First-principles data

hybrid DFT (HSE06) gives the (11-20) facet of rhombohedral BiFeO3 (space group R3c, No. 161) (O termination above O and O, from the bulk band edges) an E_vac − E_CBM of 3.86 eV. DFT (r2SCAN) gives the (110) facet of monoclinic AuKO8S2 (space group C2/c, No. 15) (K termination above 2 O, from the bulk band edges) an E_vac − E_CBM of 4.41 eV. hybrid DFT (HSE06) gives the (100) facet of monoclinic Ba5O21Si8 (space group C2/c, No. 15) (O termination above Ba, from the bulk band edges) an E_vac − E_CBM of 0.96 eV. DFT (r2SCAN) gives the (110) facet of monoclinic AlMgO5P (space group P21/c, No. 14) (O termination above O, O and P, from the bulk band edges) an E_vac − E_CBM of 4.39 eV.